a single Pb adatom on Al(111) was studied in RPBE (remark: the same calculation in r2SCAN+rVV10 missed its lab check on barriers), where its activation energy for adatom hopping along the easiest direction equals 0.034 eV. a shorted wurtzite-Al₀.₆₇Sc₀.₃₃N (0001) capacitor with Pt(111) as the lower and W(110) as the upper electrode (8 cation planes thick, ordered alloy with zigzag chains of the rarer cation, fcc Pt and bcc W strained to fit the film, abrupt single-domain model) was studied in RPBE on r2SCAN+rVV10 geometries (remark: not checked against measurements; an electrode reconstructed), where its up-minus-down polarization difference in n-type SBH, averaged over both electrodes equals 0.00 eV and its excess energy of the P↑ state over the P↓ state equals 1.86 J/m^2. An In atom (bonded to 5 O; 3.45 Å from the defect) at two interstitial H from a split H2 (charge 0; as one H on metal and a hydroxyl; the metals nearest to either H are Zn at 1.6 Å, Zn at 1.7 Å, Zn at 2.5 Å, Zn at 2.5 Å and In at 2.7 Å) in amorphous In-Zn oxide (In:Zn = 1:3) was studied in LAK on r2SCAN geometries (remark: such values missed their lab check, which had only other elements; a learned potential made the glass; includes a lasting rearrangement of the glass), where its ¹¹⁵In C_Q equals 144 MHz. Within DFT-r2SCAN, Cl diffusion along the Σ5 (001) twist grain boundary in fcc Cu (remark: this method missed its lab check) is found to have a Q along [310] (formation + migration) of 0.92 eV and a Q along [1̄30] (formation + migration) of 0.92 eV. Ta on Zr's site in monoclinic ZrO2 in P21/c (charge 0, spin 1/2, about C1 symmetry, nucleus: O with 1 Ta at 2.15 Å and 3 Zr at 2.18 to 2.29 Å, 2.15 Å from the atom with the most spin) was studied in DFT-HSE06, where its smallest-magnitude principal value of the ¹⁷O hyperfine tensor equals 5.30 MHz, its ¹⁷O HFC principal value Aii (second largest in magnitude) equals 6.09 MHz, its ¹⁷O A-tensor eigenvalue of largest magnitude equals -6.47 MHz and its core contribution to the ¹⁷O Fermi contact term equals 1.74 MHz. Within DFT-HSE06, the Kᵢ–Ge_Si center in low quartz (SiO₂) (charge 0, spin 1/2, about C1 symmetry, nucleus: Si with 4 O at 1.60 to 1.65 Å, 3.3 Å from the atom with the most spin) (remark: this charge is never the stable one; the isotropic part lacks core polarization) is found to have a ²⁹Si A-tensor principal component of least magnitude of -4.12 MHz, a ²⁹Si hyperfine parameter A2 (principal values ordered by magnitude) of -4.76 MHz and a ²⁹Si principal hyperfine coupling constant of largest magnitude of -6.47 MHz. the aqueous conversion of [Cr(C4H5O6)(H2O)4]²⁺ (octahedral, quartet, ligand bound by 1 alcohol OH and 1 carboxyl O, protonated at alcohol O, carboxyl O and coordinated alcohol O) to [Cr(C4H5O6)(H2O)5]²⁺ (octahedral, quartet, ligand bound by 1 carboxyl O, protonated at alcohol O ×2 and carboxyl O) (balanced by liquid water; ligand, in any protonation state: L-tartrate) was studied in r2SCAN-D4/SMD//B3LYP-D4 with no outer waters (remark: not checked against measurements), where its ΔG° at 25 °C equals -5.4 kJ/mol. The O atom (of those within 4 Å) whose 1s level changes most at an O vacancy (charge 0) in amorphous Ga-Zn oxide (Ga:Zn = 1:1) was studied in r2SCAN with a full core hole (remark: such values missed their lab check; a learned potential made the glass; some sites include a lasting rearrangement of the glass), where its 1σ width of the distribution of O K-edge absorption centroid shifts over 32 sites equals 0.20 eV, its shift of the intensity-weighted mean energy of the oxygen K-edge absorption from the same atom's defect-free value, averaged across the 10 sites where the absorber is bound to 2 Ga and 1 Zn equals 0.03 eV, its shift of the intensity-weighted mean energy of the oxygen K-edge absorption from the same atom's defect-free value, averaged across the 6 sites where the absorber is bound to 2 Ga and 2 Zn equals 0.07 eV, its O K-edge XANES centre-of-gravity shift relative to the defect-free host at the same atom, averaged over the 4 sites coordinated by 3 Ga equals 0.00 eV, its shift of the intensity-weighted mean energy of the oxygen K-edge absorption from the same atom's defect-free value, averaged across the 6 sites where the absorber is bound to 1 Ga and 2 Zn equals 0.10 eV and its shift of the intensity-weighted mean energy of the oxygen K-edge absorption from the same atom's defect-free value, averaged across the 5 sites where the absorber is bound to 1 Ga and 3 Zn equals -0.05 eV. Mg_Si in 3C-SiC in F4̄3m, #216 (net spin 3 μB at charge +1 and 2 μB at charge 0) was studied in DD-r2SCAN + one-dimensional multiphonon theory with HSE06 coupling (remark: from an extrapolated curve; such values missed their lab check badly, and real capture can be far faster), where its direct nonradiative multiphonon hole capture cross section at T = 300 K, initial charge state 0 equals 2.8e-15 cm². one adsorbed Cl atom on an Pt(100) substrate was studied in RPBE (remark: not checked against measurements), where its energy of adsorption from the free atom (negative for stable adsorption) equals -2.775 eV. a ferroelectric o-phase (Pca21) ZrO₂ (111) layer between two grounded Ru (0001) contacts (6 cation planes thick, hcp Ru strained to fit the film, abrupt single-domain model, polarization counted from cubic fluorite, with 1/2 O removed and 1/2 F added for each outermost cation at its top interface) was studied in RPBE on r2SCAN+rVV10 geometries (remark: not checked against measurements), where its up-minus-down polarization difference in n-type SBH, averaged over both electrodes equals 0.03 eV and its excess energy of the P↑ state over the P↓ state equals -0.09 J/m^2. Vacancy-assisted Ir migration in HfN in Fm3̄m, #225 (on N's site, paired with a vacancy of N) was studied in DFT-r2SCAN, where its Bader charge of Ir in the lowest-energy configuration equals -2.23 e, its m_Ir, lowest-energy state equals 0 μB, its defect-induced volume change upon relaxation, lowest-energy state equals 17.7 Å³ and its shortest Ir-Hf distance in the lowest-energy state equals 2.43 Å. Within ωB97M-V/C-PCM//B3LYP-D4 with no outer waters and a literature proton hydration energy, [Co(CH₂N₅)(H₂O)₅]2+ = [Co(CH₂N₅)(OH)(H₂O)₄]+ + H+ (aqueous) (ligand, in any protonation state: 5-aminotetrazolate) (remark: the same calculation in ωB97M-V/SMD missed its lab check; a ligand is largely a radical, so the oxidation state is only formal; a structure keeps a stray imaginary mode) is found to have an acid dissociation constant (pKa) at 25 °C of 5.4. Within HISS, near-interface oxygen vacancy in a-Y₂O₃/a-SiO₂ (1.3 Å into the amorphous Y2O3 from interface 1, at a site bonded to 4 Y) (remark: one site in one model; not converged with the cell's size; a lower structure may be missing; the same calculation in HSE06 missed its lab check) is found to have an effective Hubbard correlation energy U of the defect at charge +1 of 0.54 eV. An O atom (bonded to 2 Al at 1.74 to 1.76 Å and 1 Zn at 1.93 Å; bonded to the added Zn; 3.1 Å into the amorphous Al2O3 from the interface) at Zn on Al's site (charge -1; 2.1 Å into the amorphous Al2O3 from the interface) in a stack of amorphous InGaZn₄O₇ capped with amorphous Al₂O₃ was studied in r2SCAN ΔSCF on HSE06 geometries (remark: atoms' shifts narrowly missed their lab check; one small model of the interface), where its XPS binding-energy shift of O 1s from the same atom's defect-free value equals -1.14 eV. a rearranged form of bare C54-TiSi2(001), after adsorbing 5.1 S per nm² (1.57 nm² cell) was studied in r2SCAN+rVV10 (remark: a rebuilt layer, which a real surface needn't reach), where its surface work function equals 4.60 eV and its work function change upon surface modification equals 0.09 eV. The reaction Si-Si + HBr → Si-Br + H-Si of one molecule with one Si-Si bond in hydrogenated amorphous silicon (a-Si:H) containing 10% hydrogen (H₁₂Si₁₀₈ supercell) (at one 2.43 Å bond picked for a low transition state, with the attacked Si bonded to 4 Si, and the leaving Si to 4 Si at angles of 94°, 104° and 126° to the bond) was studied in r2SCAN on r2SCAN+rVV10 geometries (remark: barely checked against measurements; a learned potential made the glass; some cells of the glass have a lower form; probably about 0.2 eV too low, to judge by coupled cluster on molecules), where its ETS (vs. free gas + empty glass) equals 0.30 eV. the reaction SiH3CH3* → SiH2CH3* + H* on Si-terminated IrSi(011) (axes b < a < c) precovered with 8.9 CH3 per nm² (1.57 nm² cell) was studied in RPBE//rev-vdW-DF2 (remark: not checked against measurements; the layer rearranges into a lower form than its reference; the layer has a lower arrangement that the search missed), where its reaction energy for separately adsorbed reactants and products equals 0.18 eV. a ferroelectric Pca2_1 Hf₀.₅Zr₀.₅O₂(001) film sandwiched between Ti-terminated TiN(111) electrodes under short-circuit conditions (8 cation planes thick, ordered alloy, rock-salt TiN strained to fit the film, abrupt single-domain model, polarization counted from cubic fluorite, with Al in place of the metal of the electrode's first plane at its top interface, polarized toward the top interface) was studied in RPBE on r2SCAN+rVV10 geometries (remark: not checked against measurements; the film became distorted at an interface), where its Ez in the film (+z along the out-of-plane polarization) equals -3.7 MV/cm. Moᵢ in GaAs (in its lowest form at each charge) was studied in DFT-HSE06, where its (+1/+2) charge transition level above the VBM equals 0.37 eV, its pressure coefficient of the (+2/+1) transition level relative to the valence band maximum equals -25 meV/GPa and its pressure coefficient of EC − ε(+2/+1) equals 142 meV/GPa. aqueous complex formation ([Ba(H₂O)₉]^2+ + HPO₄^2- = [Ba(HPO₄)(H₂O)₇] + 2 H₂O) (ligand, in any protonation state: phosphate) was studied in r2SCAN-D4/SMD//B3LYP-D4 with no outer waters (remark: the same calculation in ωB97M-V/SMD missed its lab check; the method's mean absolute error on like measurements is 10.1 log units), where its log₁₀ K_bind (25 °C) equals 9.2. Bi on Al's site in GaAlSb2 in P-4m2 (an ordered alloy) was studied in DFT-HSE06 (remark: a charge may not be stable), where its highest stable charge state equals 2 e. the reaction MoCp2Cl2* → MoCpCl2* + (Cp)* on Mo(110) precovered with 11.4 H per nm² (1.75 nm² cell) was studied in rev-vdW-DF2 (remark: this method missed its lab check on clean surfaces' barriers; the clean surface's value is doubtful; the clean surface was searched harder than the layer; DFT didn't follow the whole path; it binds differently on the clean surface), where its transition-state destabilization relative to the clean surface, both energies referenced to the gas (positive = less stable) equals 2.16 eV. Within PBE0-D3(BJ) on r2SCAN+rVV10 geometries, the reaction Se-Se + HF → Se-F + H-Se of one molecule with one Se-Se bond in vitreous As₂Se₃ (lowest found in a search over such bonds) (remark: the same calculation in r2SCAN+rVV10 missed its lab check on reaction energies; a learned potential made the glass; the attacked bond doesn't fully break) is found to have a reaction energy relative to the gas-phase molecule and the pristine glass (negative = exothermic) of 1.31 eV. Within RPBE on rescaled r2SCAN geometries, the W-O pair (W on Ru's site and interstitial O) in Ru in P6₃/mmc, #194 (96-site supercell) (remark: not checked against measurements; the interaction reaches far, so further shells and periodic images may matter) is found to have a binding energy of the lowest-energy configuration found (positive = attractive) of 0.357 eV. Within HSE06 ΔSCF on r2SCAN+rVV10 geometries, a surface Hf atom (bonded to 6 O; 0.8 Å below the adsorbate-free surface's top heavy atom) beside intact adsorbed HCOOH on pristine monoclinic HfO₂(001) (coverage 0.95 per nm²) (remark: its lab check passed, but had no case like this; the surface is metastable, as it has a lower form; at best metastable, as a reacted form is lower; a bond of the surface opens; less sure for a transition metal in a compound) is found to have a Hf 4f7/2 binding energy shift relative to the substrate peak of 0.19 eV. a layer of adsorbed CH on the Al/Cu-terminated (101) facet of θ-CuAl₂ (1.41 nm² cell) was studied in rev-vdW-DF2 (remark: the surface itself rearranges), where its φ (coverage 4.3 nm⁻²) equals 4.25 eV, its mean atoms-in-molecules (Bader) net charge per adsorbate at 4.3 per square nanometre equals -1.95 e, its φ (coverage 6.4 nm⁻²) equals 4.23 eV and its mean atoms-in-molecules (Bader) net charge per adsorbate at 6.4 per square nanometre equals -1.94 e. WSSe (S-W-Se upward) sliding atop WSSe (Se-W-S upward) from AbA BcB to AbA CaC stacking (at +4% biaxial strain, sites lettered from the bottom, anions in capitals) was studied in rev-vdW-DF2 (remark: not checked against measurements), where its unit-cell parameter frozen at the single-layer value for the imposed strain equals 3.363 Å, its change in the electrostatic potential rise from the vacuum below to the vacuum above equals 167.8 mV, its switchable out-of-plane polarization P_2D (half the absolute change in dipole per area) equals 0.743 pC/m, its monolayer (1L) 2D stiffness C11 equals 101.8 N/m and its monolayer (1L) 2D stiffness C12 equals 20.6 N/m. The band of the symmetric Si-N stretch of N bonded to Hf and two Si (one mode per cell) at the reacting site after the step N-HfCl(NH2)2* + NH3 → N-Hf(NH2)3* + HCl (earlier: HfCl4 binds at N-H and loses Cl as HCl, then NH3 replaces the grafted group's Cl with NH2, releasing HCl (twice)) on β-Si₃N₄(0001) (NH₂: 6.0 nm⁻², NH: 6.0 nm⁻²) (1.5 nm² cell) was studied in DFT-PBEsol (remark: the product may have lower forms), where its mean length of the bonds involved in the stretch equals 1.702 Å. an O vacancy with added F near the interface of SiO₂ on the polar faces of 4H-SiC (3.1 Å into the amorphous SiO2 from interface 1, the Si face, (0001), of 4H-SiC against SiO2) was studied in TASK (remark: one site in one model; shallow levels aren't counted), where its stable charge state at the VBM of 4H-SiC equals 1 e and its equilibrium defect charge with EF aligned to the bottom of the conduction band of 4H-SiC equals -1 e. the aqueous conversion of [Ag(C2H8N2)(OH)] (distorted T-shaped, singlet, ligand bound by 2 amine N) to [Ag(C2H8N2)(OH)] (linear, singlet, ligand bound by 1 amine N) (ligand, in any protonation state: ethylenediamine) was studied in PBE0-D3(BJ)/SMD//B3LYP-D4 with no outer waters (remark: not checked against measurements), where its ΔG° at 25 °C equals -5.8 kJ/mol. Within RPBE on r2SCAN geometries, interstitial Sn in amorphous Ta₅₀Si₂₀N₃₀ (relaxed from the largest voids, mean over sites) (remark: the same calculation in r2SCAN missed its lab check; a learned potential made the glass; an estimate, as the glass settled further at some sites; single hops understate the barrier to diffusion) is found to have a dissolution energy at the saddle point of the lowest-barrier hop, relative to bulk Sn of 3.56 eV.